Simulation summary

Compound; Space group; System; Method; Remark; Result
rhodium monosilicide; Pnma, orthorhombic; Al interstitial; PBEsol on r2SCAN geometries; "not checked against measurements; it pushes an atom of Si off its site"; solution energy of Al relative to bulk Al 2.12 eV
Ta2C; P-3m1; Pd on Ta's site; PBEsol on r2SCAN geometries; not checked against measurements; dissolution energy of Pd with elemental bulk Pd and Ta as reference states 2.50 eV
a-TiSi2O6; -; one Cl2 molecule, at one cell's lowest site, centred 3.08 Å from the nearest atom of the undisturbed glass, closest contact Cl to Ti 2.97 Å; PBE0-D3(BJ) on r2SCAN+rVV10 geometries; "not checked against measurements; a learned potential made the glass; for the intact gas, which may also react with the glass"; solution energy (relative to the free gas, negative if bound) -0.65 eV
Ru2Al3; I4/mmm, tetragonal; Cu at the Al position, the lowest of the inequivalent sites, rich limits set by the pure elements or spontaneous vacancies, ignoring other compounds; RPBE on r2SCAN geometries; not checked against measurements; "defect formation energy of dissolved Cu, Ru-rich chemical potentials, bulk Cu reference 0.51 eV; defect formation energy of dissolved Cu, Al-rich chemical potentials, bulk Cu reference 1.63 eV"
WSi2; I4/mmm; S trapped at a vacancy of Si, S next to 5 W and 9 Si, including the vacancy's formation, S taken from S2 gas, removed Si referred to the pure element; r2SCAN+rVV10 on rescaled r2SCAN geometries; "not checked against measurements; vacancy energies converge slowly with the cell's size in this crystal"; "solution energy E_sol excluding zero-point energy 1.31 eV; ZPE-corrected solution energy (ZPE from r2SCAN) 1.34 eV"
Al3Sc; Pm-3m; Cd on Sc's site, rich limits set by the pure elements or spontaneous vacancies, ignoring other compounds; PBEsol on r2SCAN geometries; not checked against measurements; "defect formation energy of dissolved Cd, Al-rich chemical potentials, bulk Cd reference 1.37 eV; defect formation energy of dissolved Cd, Sc-rich chemical potentials, bulk Cd reference 3.27 eV"
titanium carbosilicide; P63/mmc, hexagonal; Bi at the C position; r²SCAN; not checked against measurements; solution energy of Bi relative to bulk Bi and diamond 8.59 eV
Ta4N3; I4/mmm, tetragonal; F interstitial, most stable site, F taken from HF with release of H2; PBEsol on rescaled r2SCAN geometries; not checked against measurements; "solution energy E_sol excluding zero-point energy 2.84 eV; ZPE-corrected solution energy (ZPE from r2SCAN) 2.78 eV"
trinickel silicide; Pm-3m, cubic; W at the Ni position; optB86b-vdW on r2SCAN geometries; not checked against measurements; dissolution energy of W with elemental bulk W and Ni as reference states 1.76 eV
tungsten monocarbide; P-6m2, hexagonal; Os at the C position, rich limits set by the pure elements or spontaneous vacancies, ignoring other compounds; RPBE on r2SCAN geometries; not checked against measurements; "defect formation energy of dissolved Os, W-rich chemical potentials, bulk Os reference 7.91 eV; defect formation energy of dissolved Os, C-rich chemical potentials, bulk Os reference 8.32 eV"
molybdenum hemicarbide; Pbcn, orthorhombic; Ca at the Mo position; r²SCAN; not checked against measurements; dissolution energy of Ca with elemental bulk Ca and Mo as reference states 1.63 eV
ZrB2; P6/mmm; Rh on B's site; RPBE on r2SCAN geometries; "not checked against measurements; may not be converged with the cell's size"; dissolution energy of Rh with elemental bulk Rh and B as reference states 4.07 eV
Ti2CN; I41/amd, tetragonal; fluorine trapped by the titanium vacancy, F next to 5 Ti and 1 C, host C displaced off the lattice sites, including the vacancy's formation, F taken from F2 gas, removed Ti referred to the pure element; RPBE on rescaled r2SCAN geometries; not checked against measurements; "solution energy E_sol excluding zero-point energy 2.44 eV; ZPE-corrected solution energy (ZPE from r2SCAN) 2.46 eV"
an extra W atom in organosilicate glass (SiCOH) with two methyl groups to three Si; -; charge +1, Fermi level at mid-gap, mean over cells' lowest sites; HSE06 on r2SCAN geometries; "not checked against measurements; the glass is a bond-switching model"; E_sol vs. isolated W atom -2.20 eV
zirconium disilicide; Cmcm, orthorhombic; Ru at the Si position, the lowest of the inequivalent sites, rich limits set by the pure elements or spontaneous vacancies, ignoring other compounds; RPBE on r2SCAN geometries; not checked against measurements; "defect formation energy of dissolved Ru, Zr-rich chemical potentials, bulk Ru reference -0.19 eV; defect formation energy of dissolved Ru, Si-rich chemical potentials, bulk Ru reference 0.64 eV"
NiSi2; Fm-3m; In on Si's site, rich limits set by the pure elements or spontaneous vacancies, ignoring other compounds; r²SCAN; not checked against measurements; "defect formation energy of dissolved In, Ni-rich chemical potentials, bulk In reference 0.63 eV; defect formation energy of dissolved In, Si-rich chemical potentials, bulk In reference 0.79 eV"